First-principles data

Crystal & Space group & Theory & Hole effective mass (harmonic mean over directions) [m0] \\
\hline
MoTe$_{2}$ & P$\bar{6}$m2 & rVV10 & 1.824 \\